PBE+D3(BJ) predicts that tetragonal KLiH₂S₂ (P4̄m2) (at p = 4 GPa) has an electron band mass of 0.47 m_e.
DFT-PBE predicts that Sn2GeSiO8 (P2/m) has an electron band mass of 0.23 m_e.
rev-vdW-DF2 gives monoclinic WMo₃Se₂Te₆ (Cm) (uniaxially strained by -1% along [010]) (remark: doubtful) an electron band mass of 0.53 m_e.
DFT-PBEsol gives monoclinic Ge₅SnN₈ (Pm) (biaxially strained by +0.5% in the (100) plane) an electron band mass of 0.19 m_e.
DFT (LDA) gives monoclinic In₂Ga₃Al₃N₈ (Pm) an electron band mass of 0.19 m_e.
DFT-PBE predicts that tetragonal YSc₂InN₄ (I4̄m2) (biaxially strained by +1% in the (001) plane) has an electron band mass of 0.32 m_e.
DFT-PBE predicts that 8H-ZnS (P63mc) has an electron band mass of 0.17 m_e. In the lab, ZnS (phase not stated) shows an electron mass of 0.28 m_e (at Γ).
DFT-PBEsol predicts that YTaCl8 (P2) (remark: doubtful) has an electron band mass of 2.42 m_e.